{"compound": "Si", "space_group": "Fd-3m", "system": "ordered alloy with Se on 1 of 16 Si sites, neutral Si15Se cell of symmetry F-43m, in shear on (111) along [11-2], other stresses relaxed", "method": "DFT-r2SCAN", "interatomic distance of the Si-Si neighbours stretched most by the load at 36.8% strain in shear [Å]": 2.446, "interatomic distance of the Si-Si neighbours stretched most by the load at 37.6% strain in shear [Å]": 2.468, "interatomic distance of the Si-Si neighbours stretched most by the load at 38.5% strain in shear [Å]": 2.475, "interatomic distance of the Si-Si neighbours stretched most by the load at 39.4% strain in shear [Å]": 2.480}
{"compound": "CoSi2 (cobalt silicide)", "space_group": "Fm-3m, no. 225", "system": "fluorite lattice, [100] tensile loading under constant 4 GPa hydrostatic confinement, all other strains free to relax, stress and strain as increments from the hydrostatic preload", "method": "DFT-r2SCAN", "remark": "run without spin, though a magnetic state lies lower at the highest stress", "spacing of the Si-Si neighbours stretched most by the load at 12.5% strain in tension [Å]": 2.969}
{"compound": "WSi2", "space_group": "I4/mmm", "system": "C11b structure, in shear on (001) along [110], other stresses relaxed", "method": "DFT-r2SCAN", "interatomic distance of the Si-Si neighbours stretched most by the load at 17.5% strain in shear [Å]": 2.901, "interatomic distance of the Si-Si neighbours stretched most by the load at 21% strain in shear [Å]": 2.961, "interatomic distance of the Si-Si neighbours stretched most by the load at 24.5% strain in shear [Å]": 3.024, "interatomic distance of the Si-Si neighbours stretched most by the load at 28% strain in shear [Å]": 3.109, "interatomic distance of the Si-Si neighbours stretched most by the load at 29.8% strain in shear [Å]": 3.139}